Calculated properties

* In₂CrSe₄ [Imma, orthorhombic], neutral Cr on the In site (6-fold site), 28-site supercell: LDA mean density of states in a window of roughly ±0.4 eV centred on EF 0.345 states/eV per atom, spin polarization around the Fermi energy 31.33 %, cell spin magnetic moment 17.31 μ_B, maximum site-projected spin moment 3.676 μ_B
* AgZnPd₁₀ [C2/m, monoclinic]: r2SCAN vt (polycrystal) 1.973 km s⁻¹, Debye temperature (elastic) 269.1 K
* Sc5CoAg4 [P4/mmm], (110) surface, 9.2 Å film: HSE06 mean density of states in a window of roughly ±0.2 eV centred on EF 0.627 states/eV per atom, spin polarization around the Fermi energy -1.79 %, maximum site-projected spin moment 1.782 μ_B
* InScN₂ [R3m, rhombohedral]: r2SCAN length of lattice vector a 3.247 Å, unit-cell parameter c 63.06 Å
* HfSeTe [F4̄3m, cubic]: LDA (remark: doubtful: it includes the strain energy of another functional's geometry) formation energy from the elements -1.0 eV atom⁻¹
* IrRu(001) surface [Pmma, orthorhombic], 4.7 Å thick film: HLE17 WF 6.1 eV
* InCd₂AgS₄ [Cm, monoclinic], Zn substitutional on Cd (site 2 of 2), on 1 of 8 sublattice sites: DSH theoretical maximum bandgap in the neighbourhood of the Fermi energy 1.739 eV, theoretical energy of the lowest unoccupied state relative to the highest occupied state 1.739 eV
* VTaN(112̄0) surface [P3m1, trigonal], 4.5 Å thick film: HSE06 mean density of states in a window of roughly ±0.2 eV centred on EF 0.338 states/eV per atom